DFT results

initially clean Al(100) after adsorption of 6.3 N atoms per nm², 1.27 nm² supercell
functional: r2SCAN+rVV10
remark: a rebuilt layer, which a real surface needn't reach; from a provisional projection
mean ICOHP of the intact back bonds to Al before the modification (surface Al bonded to 1 N of the added atoms): -1.84 eV
mean ICOHP of the intact back bonds to Al after the modification (surface Al bonded to 1 N of the added atoms): -1.59 eV